First-principles data

* tantalum substituting for Al at the Σ11 (113)[1-10] symmetric tilt grain boundary in L1₂ Al₃Sc, solute coverage 1.81 atoms/nm²: DFT-r2SCAN shortest Ta–Al interatomic distance 2.87 angstrom, shortest Ta–Sc interatomic distance 2.89 angstrom, Bader charge of the Ta solute -0.64 e, normal expansion relative to the clean grain boundary 0.06 angstrom
* Si(100)-(2×1) with every dimer capped by one NH₂ and one H, the NH₂ groups aligned on one side of the row, Al atom (bonded to O and 2 C, and to N of the surface) of intact adsorbed AlMe2(OiPr), adsorbed at an areal density of 0.85/nm²: HSE06 ΔSCF on r2SCAN+rVV10 geometries (remark: its lab check passed, but had no case like this; its calibration, in a metal, may not carry over) Al 2p3/2 core-level binding energy (CLBE, from the surface's pre-adsorption vacuum level, aligned to one measured peak) 76.72 eV
* amorphous mixed oxide of indium, gallium and zinc in the atomic proportions 1:3:2, O atom (bonded to 2 Ga and 2 Zn; 3.33 Å from the defect) at interstitial H (charge -1; as a hydroxyl; nearest metals Ga at 2.4 Å, Zn at 2.5 Å, In at 2.6 Å, Zn at 2.8 Å and Zn at 2.8 Å): HSE06 on r2SCAN geometries (remark: such values missed their lab check; a learned potential made the glass; metals trap two of the electrons, and in HSE06 such forms are almost never as stable as charge +1) ¹⁷O quadrupolar coupling constant C_Q -3.25 MHz
* initially bare 4H-SiC(11-20), after adsorbing 7.5 HCl per nm², 1.07 nm² cell: r2SCAN+rVV10 q_C from Bader analysis before modification, averaged over surface C that will bond to 1 added H -2.76 e, mean Bader charge of surface C bonded to 1 added H, after modification -2.27 e, mean d(C–Si) of intact back bonds, pre-modification, surface C receiving 1 added H 1.793 angstrom, post-modification average C–Si back-bond distance (unbroken bonds) at surface C sites with 1 added H 1.848 angstrom
* VSi2 in P6222, C trapped at a vacancy of V, C next to 4 Si and 1 V: DFT-r2SCAN C Bader charge -2.68 e, V_Bader(C) 13.9 Å^3
* baddeleyite-type hafnium dioxide, (In_Hf + Lu_Hf) complex, μ_tot(q = 0) = 0 μB, μ_tot(q = -1) = 1 μB: DFT-HSE06 (remark: one charge is never the lowest (negative U); from an extrapolated curve; such values missed their lab check) structural relaxation energy of the q = 0 state from the atomic positions of the q = -1 state 2.81 eV
* the reaction NH3* → NH2* + H* on Mo(321) precovered with 3.6 N(CH3)2 per nm², 1.11 nm² cell: rev-vdW-DF2 (remark: this method missed its lab check on clean surfaces' barriers) reaction barrier measured from the adsorbed reactant 0.60 eV, reverse activation energy relative to the separately adsorbed products 1.95 eV, transition-state energy relative to that on the clean surface, both referenced to the gas phase 0.45 eV
* product-side complex along the gas-phase abstraction path from B(CH₃)₃ + NH₂ to B(CH₂)(CH₃)₂ + NH₃, spin doublet: PBE0-D3(BJ)//ωB97X-D3(BJ) (remark: not checked against measurements) ΔH_298 with respect to the isolated reactants -92.0 kJ mol⁻¹
* InGaZnO4 in P2/m, Mg on Zn's site next to interstitial F, with its cations ordered, net spin 2 μB at charge +1 and 1 μB at charge 0, in a metastable form at charge 0: DD-r2SCAN (remark: the same atoms are lower as another defect; the spin is unsure; such values missed their lab check) vertical emission energy for recombination of a conduction band electron with the defect in charge state +1 1.63 eV, Franck-Condon photoionization energy for hole release from charge +1 2.45 eV
* Hf–O bond cleavage in Hf(OH)F₂-OHf(OH)₃ (a cluster model of HfO₂) by F⁻ in aqueous solution, 3 additional explicit waters, etchant concentration 1 mol/L, via initial coordination of the entering group to the metal: LC-ωPBE-D3(BJ)/SMD//B3LYP-D4 (remark: this method missed its lab check; the change with temperature is unreliable; the metal has fewer neighbors than in many solids, so may react far more easily than its film; the metal may hold too few waters; ωB97M-V's barriers on metals are below measured ones; forms with a further bridge, which can be much lower, were left out) log₁₀(k_TST/s⁻¹) per bond (80 °C, [etchant] = 1 M) 1.7
* solid Cu(hfac)2(C4H4N2) (C4H4N2 has SMILES c1cncnc1), molecules joined by long bonds, space group I41cd, 8 formula units per primitive cell: r2SCAN+rVV10//rev-vdW-DF2 (remark: the same calculation in rev-vdW-DF2 missed its lab check on differences between like compounds) ΔE_sub (static, no vibrations) 166.8 kJ mol⁻¹, approximate solid-to-gas enthalpy change at 298 K (static energy change − 2RT) 161.8 kJ mol⁻¹
* alpha-aluminium oxide in R-3c, (F_O + Zn_Al) complex, charge +1, spin 1/2, about C1 symmetry, nucleus: Zn with 4 O at 1.88 to 2.17 Å, part of the defect, 2.4 Å from the atom with the most spin: DFT-HSE06 C_Q(⁶⁷Zn) 37.3 MHz, asymmetry parameter of the electric-field-gradient (EFG) tensor 0.21, Voronoi spin population of the atom 0.022 electrons, net s-electron spin within the atom's projector augmented-wave sphere -0.005 electrons, local p-channel spin population (PAW-sphere projection) -0.006 electrons, atomic d spin population ρ_d (PAW sphere) 0.033 electrons
* the reaction SiH3Br* → SiH3* + Br* on Mo/Si-terminated tetragonal MoSi2(110): harmonic transition-state theory on RPBE//rev-vdW-DF2 (remark: it probably has a faster way to split) base-10 logarithm of the forward reaction rate constant in s⁻¹ at 200 °C 11.4, base-10 logarithm of the forward reaction rate constant in s⁻¹ at 300 °C 11.6, base-10 logarithm of the forward reaction rate constant in s⁻¹ at 400 °C 11.8, log10 of the reverse rate constant in s⁻¹ at 300 °C, per site at unit coverages 9.9, log10 of the reactive sticking coefficient at 300 °C 0.0
* gas-phase dissociative electron attachment e⁻ + MnCp(CO)2(CNMe) → Mn(CO)2(CNMe) + Cp⁻, CNMe: methyl isocyanide: PBE0-D3(BJ)//ωB97X-D3(BJ) (remark: not checked against measurements; the double hybrid and the other functionals disagree) thermodynamic threshold energy at 0 K 2.48 eV
* Ru(acac)3 adsorbed on hydroxylated anatase TiO2(001), with 4.7 terminal OH per nm², not dissociated, surface concentration 0.39E14 cm-2: RPBE-D3//r2SCAN+rVV10 (remark: not checked against measurements; the gap nearly closes, so it's sensitive to the cell and method; the real surface's reconstruction is left out) adsorption energy, defined as E(adsorbate/surface) − E(surface) − E(free adsorbate) -1.37 eV
* HfBr2 adsorbed on Si-terminated HfSi(210) (axes b < c < a): optB88-vdW//rev-vdW-DF2 (remark: the same calculation in rev-vdW-DF2 missed its lab check) ΔE_f (vs. Hf(s), HBr(g), H₂(g)) -4.31 eV
* adsorbed CH₃F on Al-terminated Ni₂Al₃(10-11): rev-vdW-DF2 d(F_ads–Al_surf), shortest 2.16 angstrom, d_max(C-H) within the adsorbate 1.10 angstrom, intramolecular C–F bond length of the adsorbed species 1.44 angstrom
* 2H-tungsten(IV) selenide, point defect Hᵢ, μ_tot(q = +1) = 0 μB, μ_tot(q = 0) = 1 μB: DFT-r2SCAN (remark: from an extrapolated curve; such barriers missed their lab check, and real ones can be far lower) classical thermal barrier for electron capture from the 1D configuration-coordinate model, starting charge state +1 0.01 eV
* sphalerite (zinc(II) sulfide), point defect Re_Zn: DFT-HSE06 (remark: spin-orbit coupling matters here, and is left out; less sure for a partly filled d or f shell; a charge may not be stable; the host's gap may be too narrow) (+3/+2) thermodynamic transition level above the valence band edge 0.14 eV, (+3/+2) thermodynamic transition level below the conduction band edge 3.23 eV, (0/-1) thermodynamic transition level above the valence band edge 3.32 eV, (0/-1) thermodynamic transition level below the conduction band edge 0.06 eV
* α-cristobalite SiO2(101) with 4.9 single silanols per nm², reaction B-O-H* + TiCl4 → B-O-TiCl3* + HCl (next cycle's ligand exchange; following O-H* + BCl3 → O-BCl2* + HCl and then O-BCl2* + H2O → O-BCl(OH)* + HCl and then O-BCl(OH)* + H2O → O-B(OH)2* + HCl; the grafted B is bonded to one O of the surface), 1.63 nm² cell: r2SCAN+rVV10 (remark: charges from the smooth valence density) q_Bader(reacting O) at the TS -1.42 e, q_Bader(reacting H) at the TS 0.50 e, q_Bader(reacting Ti) at the TS 2.15 e, q_Bader(reacting Cl) at the TS -0.51 e
* Al₀.₇₅Sc₀.₂₅N, layered hexagonal and constrained flat, with cation vacancies on 2.08% of cation sites and V_N on 2.08% of N sites compensating each other, fully relaxed Al₃₅Sc₁₂N₄₇ supercell, one special quasi-random structure: r2SCAN+rVV10 mean atomic charge of Al from Bader analysis 2.51 e, mean atomic charge of Sc from Bader analysis 1.87 e, mean atomic charge of N from Bader analysis -2.35 e
* HfZrO₄ (hafnium zirconate) in Pc, (La_Hf + Ta_Hf) complex, polar orthorhombic phase, alternating Hf/Zr (001) layers, charge state 0: DFT-r2SCAN (remark: such values missed their lab check) ΔE_B(O 1s) w.r.t. perfect bulk (initial-state approx., 1 atom, 1.0 Å from defect center) 0.48 eV, ΔE_B(O 1s) w.r.t. perfect bulk (initial-state approx., 1 atom, 2.2 Å from defect center) -0.19 eV, initial-state O 1s core-level shift (CLS, binding-energy scale) from the perfect lattice for one atom in the shell 2.5 Å from the defect center, ranked 3rd of the shell's 3 site classes by decreasing value -0.30 eV, initial-state O 1s core-level binding energy shift relative to the pristine crystal for an atom 2.5 Å from the defect center (2nd highest value among 3 inequivalent site types at that distance) 0.29 eV, initial-state O 1s core-level binding-energy shift relative to the perfect crystal (single atom 2.5 Å from the defect center, highest value among 3 inequivalent sites at that distance) 0.35 eV, ΔE_B(O 1s) w.r.t. perfect bulk (initial-state approx., 1 atom, 2.6 Å from defect center) 0.04 eV
* Al₃InAs₄ in P-43m, point defect F_As, atomically ordered alloy, each species in equilibrium with its pure elemental phase: r2SCAN with HSE06 band edges (remark: not checked against measurements) defect formation energy at mid-gap -1.59 eV, equilibrium charge state for a mid-gap Fermi level 0.00 e
* GeH(GeH₃)₂-GeH₃ + H₂SO₅ reaction in water (Ge–Ge bond oxidation, Ge cluster model), extra explicit H2O: 3, etchant: 1 M and preassociated, oxidation: single-step: PBE0-D3(BJ)/SMD//B3LYP-D4 (remark: this method missed its lab check; B3LYP-D4 and ωB97M-V disagree, so the saddle may be misplaced; ωB97M-V's barriers for Ge and SiGe are far above those from measured etch rates) Gibbs free energy barrier at 25 °C (largest rise from the reactants or any preceding minimum) 116.1 kJ mol⁻¹, log10 of the reaction rate per bond in 1/s from the Eyring equation at 25 °C with the preassociated etchant complex at 1 M -7.5